According to HSE06, the (110) surface of Ca2PtPd (Fm-3m) (9.7 Å film) has a work function of 3.01 eV.
According to HSE06, the (100) surface of SrMgPd (Pnma) (11.3 Å film) has a work function of 3.63 eV.
At the HSEsol level, the (110) surface of TiV2Mo (Fm-3m) (6.5 Å film) shows a work function of 4.73 eV.
According to PBEsol, BaCu2Sb2 (100) (P4/nmm) (t_film = 9.3 Å) has a work function of 3.88 eV.